{"formula": "Ge3Pb5", "sg": "R3m", "xc": "DFT (LDA)", "density of states within about 0.2 eV of the Fermi level [states/eV per atom]": 0.229}
{"formula": "Ti-Ag compound TiAg3", "sg": "P6_3/mmc", "case": "+1% biaxial strain parallel to (0001)", "xc": "DFT (r2SCAN)", "density of states within about 0.2 eV of the Fermi level [states/eV per atom]": 0.717, "spin polarisation near the Fermi level [%]": 35.96, "largest spin moment on one atom [μB]": 1.251}
{"formula": "La-Hg-Ga compound La4Hg3Ga", "sg": "R-3m", "xc": "DFT (PBEsol)", "density of states within about 0.2 eV of the Fermi level [states/eV per atom]": 1.349, "shear modulus (Hill average) [GPa]": 16.18, "Young's modulus (Hill average) [GPa]": 44.38, "elastic constant C11 [GPa]": 87.68, "elastic constant C12 [GPa]": 46.15, "elastic constant C13 [GPa]": 38.68}
{"formula": "Ta-Rh-Pt compound TaRhPt", "sg": "P6_3/mmc", "case": "cell parameters taken from TaRhCo", "xc": "MS-PBEl", "density of states within about 0.2 eV of the Fermi level [states/eV per atom]": 0.464}
{"formula": "Ca-Zn-Ga compound Ca3Zn2Ga", "sg": "P4/mmm", "case": "-1% biaxial strain parallel to (100)", "xc": "WC", "density of states within about 0.2 eV of the Fermi level [states/eV per atom]": 0.509, "energy relative to the unstrained cell [meV/atom]": 1.028, "mean in-plane stress, positive in tension [GPa]": -0.604}
{"formula": "Ba-Cd-Pt-Al compound BaCdPt2Al", "sg": "I-4m2", "case": "cell parameters taken from BaCdPt2In", "xc": "AM05", "density of states within about 0.2 eV of the Fermi level [states/eV per atom]": 0.475}
{"formula": "Au-Ag-Zn-Cd compound Au4Ag2ZnCd", "sg": "I4/mmm", "case": "under uniaxial strain of +3% in the [110] direction", "xc": "HSE03", "density of states within about 0.2 eV of the Fermi level [states/eV per atom]": 0.241, "energy relative to the unstrained cell [meV/atom]": 3.370, "uniaxial stress, positive in tension [GPa]": 1.555}
{"formula": "Cd4SeTe3", "sg": "Cmmm", "case": "on the lattice of Ca4SeTe3", "xc": "DFT (PBEsol)", "density of states within about 0.2 eV of the Fermi level [states/eV per atom]": 0.552}
{"formula": "1T-chromium ditelluride", "sg": "P-3m1", "xc": "r2SCAN+rVV10", "density of states within about 0.2 eV of the Fermi level [states/eV per atom]": 0.435, "mean Fermi velocity [10⁵ m/s]": 6.201, "spin polarisation near the Fermi level [%]": 28.82, "largest spin moment on one atom [μB]": 3.105}
{"formula": "zirconium iridium arsenide (ZrIr2As2)", "sg": "I4/mmm", "xc": "MS-PBEl", "density of states within about 0.2 eV of the Fermi level [states/eV per atom]": 0.409}
{"formula": "Ba-Au-In compound BaAuIn3", "sg": "I4mm", "xc": "DFT (PBEsol)", "density of states within about 0.2 eV of the Fermi level [states/eV per atom]": 0.399, "shear modulus (Hill average) [GPa]": 22.12, "Young's modulus (Hill average) [GPa]": 58.30, "elastic constant C11 [GPa]": 84.30, "elastic constant C12 [GPa]": 20.74, "elastic constant C13 [GPa]": 49.71}
{"formula": "Fe4Ir", "sg": "I4/m", "case": "+2% uniaxial strain along [110]", "xc": "hybrid DFT (HSE06)", "density of states within about 0.2 eV of the Fermi level [states/eV per atom]": 0.350, "spin polarisation near the Fermi level [%]": -35.51, "largest spin moment on one atom [μB]": 3.222, "energy relative to the unstrained cell [meV/atom]": 2.340, "uniaxial stress, positive in tension [GPa]": 2.980}
{"formula": "Mg4IrRhSn2", "sg": "P-6m2", "xc": "optB88-vdW", "density of states within about 0.2 eV of the Fermi level [states/eV per atom]": 0.392}
{"formula": "Sn2Ge5Si", "sg": "R3m", "xc": "optB88-vdW", "density of states within about 0.2 eV of the Fermi level [states/eV per atom]": 0.134}
{"formula": "Ag2CuSiTe4", "sg": "I-42m", "case": "under uniaxial strain of +1% in the [001] direction", "xc": "r2SCAN+SOC", "density of states within about 0.2 eV of the Fermi level [states/eV per atom]": 0.451, "energy relative to the unstrained cell [meV/atom]": 0.260, "uniaxial stress, positive in tension [GPa]": 0.324}
{"formula": "Au2In2B", "sg": "Immm", "xc": "DFT (PBEsol)", "density of states within about 0.2 eV of the Fermi level [states/eV per atom]": 0.299}
{"formula": "V-Fe compound V3Fe", "sg": "Pm-3n", "case": "-2.25% biaxial strain parallel to (001), zero out-of-plane strain", "xc": "hybrid DFT (HSE06)", "density of states within about 0.2 eV of the Fermi level [states/eV per atom]": 0.531, "energy relative to the unstrained cell [meV/atom]": 24.75, "mean in-plane stress, positive in tension [GPa]": -15.37}
{"formula": "La-Pt-Pd-In compound LaPtPdIn", "sg": "R3m", "xc": "DFT (PBEsol)", "density of states within about 0.2 eV of the Fermi level [states/eV per atom]": 0.506, "mean Fermi velocity [10⁵ m/s]": 5.413, "shear modulus (Hill average) [GPa]": 34.22, "Young's modulus (Hill average) [GPa]": 91.25, "elastic constant C11 [GPa]": 163.3, "elastic constant C12 [GPa]": 86.38}
{"formula": "palladium silicide (PdSi2)", "sg": "I4/mcm", "xc": "DFT (r2SCAN)", "density of states within about 0.2 eV of the Fermi level [states/eV per atom]": 0.341}
{"formula": "Hf3ON", "sg": "R3m", "xc": "DFT (r2SCAN)", "density of states within about 0.2 eV of the Fermi level [states/eV per atom]": 0.350, "Drude plasma energy (mean over directions) [eV]": 4.877, "Drude plasma energy (in the basal plane) [eV]": 3.973, "Drude plasma energy (along c) [eV]": 6.309, "resistivity times mean free path, ρλ (mean over directions) [10⁻¹⁶ Ω m²]": 13.35, "resistivity times mean free path, ρλ (in the basal plane) [10⁻¹⁶ Ω m²]": 19.08}
{"formula": "bcc vanadium", "experiment": "plasma energy 4.92 eV (from infrared Drude fit, optical)", "xc": "DFT (PBEsol)", "density of states within about 0.2 eV of the Fermi level [states/eV per atom]": 1.736, "mean Fermi velocity [10⁵ m/s]": 4.068, "Drude plasma energy (mean over directions) [eV]": 8.424, "resistivity times mean free path, ρλ (mean over directions) [10⁻¹⁶ Ω m²]": 3.379}
{"formula": "Ta5NbCN2", "sg": "P3m1", "xc": "hybrid DFT (HSE06)", "remark": "doubtful", "density of states within about 0.2 eV of the Fermi level [states/eV per atom]": 0.308}
{"formula": "Zr4Si2CN", "sg": "P-3m1", "xc": "DFT (r2SCAN)", "density of states within about 0.2 eV of the Fermi level [states/eV per atom]": 0.363}
{"formula": "Nb-V-W compound NbVW", "sg": "P-3m1", "case": "sheared by +1.8% between the [0001] and [1-100] axes", "xc": "DFT (LDA)", "density of states within about 0.2 eV of the Fermi level [states/eV per atom]": 1.118, "energy relative to the unstrained cell [meV/atom]": 1.018, "shear stress [GPa]": 1.251}